| compound | functional | remark | ΔG of adsorption at 200 °C and a pressure of 10 Pa, harmonic adsorbate model [eV] | ΔG of adsorption at 300 °C and a pressure of 10 Pa, harmonic adsorbate model [eV] | ΔG of adsorption at 400 °C and a pressure of 10 Pa, harmonic adsorbate model [eV] |
|---|---|---|---|---|---|
| cyclo-C(CHCH$_3$)CHCHCHCH adsorption structure on Mo(110) | rev-vdW-DF2 | this method missed its lab check on binding energies | -2.34 | -2.04 | -1.75 |